Computed values

BaSrZr₂O₆ [Cmcm], +1.6% biaxial strain in the (001) plane, other dimensions held
functional: HSE06@PBE
calculated minimum direct band gap: 5.224 eV